First-principles data

[DFT-r2SCAN] magnesium iron arsenide MgFeAs (P4/nmm, no. 129): formation energy = -0.41 eV/atom
[DFT-r2SCAN] intermetallic HfCu₄Zn₅ (P4/mmm, no. 123): formation energy = -0.12 eV/atom